According to r2SCAN+rVV10 shifted to the HSE06 gap, C7H8ClNOZn (P212121) has a long-wavelength refractive index of 1.71, an optical dielectric constant of 2.91, an index of refraction at 589 nm of 1.74, an optical anisotropy Δn in the long-wavelength limit of 0.126, a birefringence (λ = 589 nm) of 0.134 and a constringence of 30.